First-principles data

Calculations on a sheet of molybdenum ditelluride (two layers, turned 180°, Te over a hollow) with DFT (LDA) yield an interlayer binding energy of the bilayer of 0.154 J/m^2.